- amorphous InGaZnO4 with a low mass density of 5.53 g cm⁻³, O atom (bonded to 1 In and 3 Zn; 3.33 Å from the defect) at an O vacancy (charge 0; the missing O was bonded to 1 Ga and 2 Zn; nearest metals Zn at 1.7 Å, Ga at 1.9 Å, Zn at 2.5 Å, Zn at 3.3 Å and Ga at 3.8 Å): LAK on r²SCAN geometries (remark: such values missed their lab check; a learned potential made the glass; it may ionize in a larger cell) C_Q (e²qQ/h) of ¹⁷O 1.82 MHz